rev-vdW-DF2 predicts that atomic sulfur on the bare Rh(111) surface (coverage 1.01 per nm²) (remark: the same calculation in r2SCAN+rVV10 missed its lab check) has an E_ads (negative for stable adsorption) of -5.61 eV.